Computed values

When LiAu (space group Pm-3m) (lattice fixed to that of PdLi) is calculated with PBEsol, the calculated energy band gap is 0.00 eV.